With r²SCAN, we obtain for the point defect V_Te^{×} (site 4 of 4) in Mo2 S1 Se1 Te2 (space group P3m1) (36-atom cell, chemical potentials of the pure elements) (remark: doubtful: it includes the strain energy of another functional's geometry) an energy of formation of 1.87 eV.
Calculations on the point defect V_Sb^{×} in Al3 As2 Sb1 (space group Imm2) (30-atom cell, chemical potentials of the pure elements) with AM05 (remark: doubtful: it includes the strain energy of another functional's geometry) yield an energy of formation of 3.10 eV.
With MACE-MPA-0 (machine-learned potential), we obtain for the point defect V_Nb^{×} in Ge4 Mo1 Nb1 (space group Pmc21) (24-atom cell, chemical potentials of the pure elements) an energy of formation of 2.54 eV.
With PBEsol, we obtain for the point defect V_Mg^{×} (site 4 of 4) in Ga1 Mg6 Sb1 (space group Pmm2) (32-atom cell, chemical potentials of the pure elements) (remark: doubtful) an energy of formation of 0.41 eV.
With rVV10, we obtain for the point defect B_P^{×} in wurtzite boron phosphide (P-rich limit, 36-atom supercell) (remark: doubtful: it includes the strain energy of another functional's geometry) an energy of formation of 3.88 eV.
With PET-OMat-S (machine-learned potential), we obtain for the point defect V_Zn^{×} (site 2 of 3) in Cd1 Te4 Zn3 (space group P3m1) (32-atom cell, chemical potentials of the pure elements) an energy of formation of 2.00 eV.
Calculations on the point defect V_Se^{×} (site 2 of 5) in Pt4 S3 Se5 (space group P3m1) (36-atom cell, chemical potentials of the pure elements) with SevenNet-0 (machine-learned potential) (remark: doubtful: it includes the strain energy of another functional's geometry) yield an energy of formation of 0.31 eV.
Calculations on a neutral H interstitial in Si (space group I41/amd) (under +1% of biaxial strain in the (001) plane, 32-atom cell, from the pure elements) with MACE-MPA-0 (machine-learned potential) yield an energy of formation of 1.13 eV.
With PBEsol, we obtain for the point defect N_i^{×} in Te4 Ti5 (space group I4/m) (Te-rich limit, 27-atom supercell) an energy of formation of -3.48 eV.
With PBE, we obtain for a neutral N vacancy (site 6 of 6) in GaAlB4N6 (space group Cm) (36-atom cell, from the pure elements) (remark: doubtful) an energy of formation of 4.72 eV.
Calculations on the point defect Li_i^{×} in In1 N5 Sc4 (space group C2/m) (30-atom cell, chemical potentials of the pure elements) with PBE+rVV10L (remark: doubtful: it includes the strain energy of another functional's geometry) yield an energy of formation of 2.37 eV.
Calculations on the point defect Cd_i^{×} in Cd4 S1 Se2 Te1 (space group Pm) (-1% biaxial strain in the (001) plane of the ordered structure, 32-atom supercell, referenced to the pure elements) with PBEsol yield an energy of formation of 1.61 eV.
With r²SCAN, we obtain for the point defect V_O^{×} in columbite titania (O-rich limit, 24-atom supercell) an energy of formation of 5.91 eV.
With MACE-MPA-0 (machine-learned potential), we obtain for the point defect Ti_Al^{×} (site 2 of 2) in Al2 Nb1 Ru4 Ti1 (space group P4/mmm) (32-atom cell, chemical potentials of the pure elements) an energy of formation of 0.03 eV.
Calculations on the point defect V_O^{×} (next to 2 Nb) in Nb1 O6 Sr2 Ti1 (space group P4/mmm) (30-atom cell, chemical potentials of the pure elements) with r²SCAN yield an energy of formation of 6.69 eV.
Calculations on the point defect V_O^{×} in Al2O3 (aluminum oxide) (space group R-3) (O-rich limit, 40-atom supercell) with r2SCAN+rVV10 (remark: doubtful: it includes the strain energy of another functional's geometry) yield an energy of formation of 7.53 eV.